rock-salt InSe (110) (#225), half a layer of InSe termination above InSe | r²SCAN | scalar surface stress ½ Tr f (positive if tensile) 2.1 N/m